Simulation summary

crystal  space group  theory  Ir–O nearest-neighbor distance [Å]  Y–O nearest-neighbor distance [Å]
Y2Ir2O7  #227  r²SCAN  2.00  2.20